Q: What does HSE06 ΔSCF on r2SCAN+rVV10 geometries give for a Hf atom (in C12H33HfN4; bonded to 4 N, and to O of the surface) of reacted Hf(NEtMe)4 (turned into C12H33HfN4 (with H from the slab, on O)) on amorphous Al2O3 surface at a coverage of 7.2 OH per nm² (surface coverage 0.45 nm⁻²) (remark: not checked against measurements; one small patch, and a learned potential made the glass; the surface is metastable, as it has a lower form; other products may be lower; less sure for a transition metal in a compound)?
A: The Hf 4f7/2 binding energy shift relative to Hf bonded to 4 N in gas-phase Hf(NEtMe)4 is 0.65 eV.

Q: What does LAK on r2SCAN+rVV10 geometries give for 2H-MoSe2 (P63/mmc) with V on 3.12% of the Mo sites (5.0×10²⁰ cm⁻³) (bulk layered crystal, periodic array of neutral dopants, at the undoped r2SCAN+rVV10 lattice, no spin-orbit coupling) (remark: the same calculation in HSE06 missed its lab check)?
A: The calculated band gap change of the undoped host at the same hole concentration in a jellium background is 0.002 eV.

Task: estimate the CCSD(T)//ωB97X-D3(BJ) result for the gas-phase dissociative ionization e⁻ + Nb(O)H3 → NbH3⁺ + O + 2 e⁻ (remark: not checked against measurements; some of this molecule's thresholds have a large triples correction).
Answer: thermodynamic threshold energy at 0 K 16.17 eV

Task: estimate the r2SCAN+rVV10 result for monoclinic (P21/c) ZrO2 with Sr on 3.12% of the cation sites and compensating vacancies on 1.56% of the O sites (clamped to the polar phase's (001) plane at -3% biaxial strain, in its own lowest orientation, one quasi-random Zr31SrO63 cell).
Answer: density ρ 6.022 g/cm³ and effective phonon frequency of the polar modes 366 cm⁻¹

Q: What does r²SCAN give for an In atom (bonded to 5 O; 2.78 Å from the defect) at interstitial H (charge -1; as a hydroxyl; nearest metals In at 2.6 Å, In at 2.6 Å, In at 2.8 Å, Zn at 3.1 Å and In at 3.2 Å) in amorphous In-Ga-Zn-O (In:Ga:Zn = 2:2:1) (remark: not checked against measurements; a learned potential made the glass; metals trap two of the electrons, and in HSE06 such forms are almost never as stable as charge +1; includes a lasting rearrangement of the glass; without the cell's charged background, about 0.2 eV higher per unit of positive charge; with the core hole its sign may differ)?
A: The In 1s binding energy shift without final-state effects, relative to the In average in the defect-free film is -0.50 eV and the In 1s binding energy shift in the initial-state approximation, relative to the same atom without the defect is -0.15 eV.

Q: What does scalar-relativistic ωB97M-V give for the F–Mg pair (neutral atoms, isolated) (lowest state found, E(AB) − E(A) − E(B)) (remark: not checked against measurements)?
A: The V(r = 0.1 Å) is 8216.9 eV, the V(r = 0.15 Å) is 4262.1 eV, the V(r = 0.2 Å) is 2578.8 eV, the V(r = 0.25 Å) is 1677.0 eV, the V(r = 0.3 Å) is 1124.4 eV and the V(r = 0.35 Å) is 770.9 eV.

Q: What does r²SCAN give for an N vacancy near the interface of Si4O5N2 on Si(001) (1.7 Å into the amorphous Si4O5N2 from interface 1, at a site bonded to 3 Si) (remark: one site in one model; not converged with the cell's size; the same calculation in HSE06 missed its lab check)?
A: The trap energy ET − EV for the +1/-1 transition, referenced to the Si valence band is 0.46 eV.

Task: estimate the transition-state theory on rev-vdW-DF2//r2SCAN+rVV10 result for the reaction N-H* + AlEt3 → N-AlEt2* + C2H6 (first ligand exchange) on β-Si3N4(0001) terminated with 6.0 NH2 and 6.0 NH groups per nm² (cell cross-section 1.50 nm² parallel to the surface) (remark: r2SCAN+rVV10 missed its lab check on barriers).
Answer: log k (base 10, s⁻¹) referenced to the adsorbed state, T = 100 °C -0.9, log k (base 10, s⁻¹) referenced to the adsorbed state, T = 200 °C 2.0, log k (base 10, s⁻¹) referenced to the adsorbed state, T = 300 °C 3.8 and log k (base 10, s⁻¹) referenced to the adsorbed state, T = 400 °C 5.1

Task: estimate the DD-RSH-CAM result for a B-for-Ba substitution in rhombohedral barium titanate (R3m) (remark: not converged with the cell's size; this method missed its lab check).
Answer: transition level ε(+1/0) measured from the VBM 3.75 eV and transition level ε(+1/0) measured down from the CBM 1.55 eV

Task: estimate the PBEsol result for an Ir-for-Zr substitution in rock-salt zirconium nitride (Fm-3m) (remark: not checked against measurements).
Answer: relaxation volume -3.0 Å³, dE_f/dε for biaxial strain in the (001) plane, tension positive 82 meV/% and slope of defect formation energy vs. axial tensile strain, uniaxial stress in the [100] direction 34 meV/%

Task: estimate the PBE0-D3(BJ)//ωB97X-D3(BJ) result for dissociative electron capture by gaseous CrOF2 to give CrOF + F⁻ (remark: not checked against measurements).
Answer: thermodynamic threshold energy at 0 K 1.57 eV

Task: estimate the PBEsol on HSE06 geometries result for an O-for-N substitution in aluminum nitride (AlN) (charge 0, spin 1/2, about Cs symmetry, nucleus: Al with 4 N at 1.87 to 1.91 Å, 3.11 Å from the atom with the most spin, mean of 2 alike) (remark: this charge is never the stable one).
Answer: e²qQ/h of ²⁷Al 1.83 MHz and net spin within the atom's Voronoi cell 0.011 electrons